Compound  Space group  System  Theory  Remark  Energy relative to the Imma structure [meV/atom]
cubic BaPbO3  Pm-3m  -  MACE-MPA-0 (machine-learned potential)  -  21.75
cubic strontium tin oxide  -  -  MACE-MPA-0 (machine-learned potential)  -  40.55
trigonal vanadium(IV) sulfide (VS₂)  P3̄m1, No. 164  -  DFT (LDA)  doubtful: it includes the strain energy of another functional's geometry  -424.4
rhombohedral cadmium metatitanate (CdTiO₃)  R3c, No. 161  -  DFT (PBEsol)  -  -8.57
orthorhombic monostrontium ruthenate (SrRuO₃)  Cmcm, No. 63  -  DFT (PBE)  doubtful: it includes the strain energy of another functional's geometry  39.23
cubic CuIn  Pm3̄m, No. 221  -  revTPSS  doubtful: it includes the strain energy of another functional's geometry  7.84
cubic lanthanum aluminum oxide  Pm3̄m, No. 221  -  SevenNet-l3i5+D3(BJ) (machine-learned potential)  -  5.03
orthorhombic magnesium difluoride (MgF₂)  Imma, No. 74  initial symmetry C2/m  PET-MAD-S 1.6 (machine-learned potential)  -  0.00
Cd2SnO4  Pbam  -  DFT (PBE)  -  2.31
cubic barium metastannate  -  -  DFT (PBEsol)  -  0.00
B2 CoFe  Pm3̄m, No. 221  -  MEAM (force field)  -  -0.57
orthorhombic MgV₂O₄  Cmcm, No. 63  -  DFT (PBEsol)  doubtful: it includes the strain energy of another functional's geometry  -32.02
fluorite-type silicon(IV) oxide  Fm3̄m, No. 225  -  DFT (LDA)  doubtful: it includes the strain energy of another functional's geometry  850.8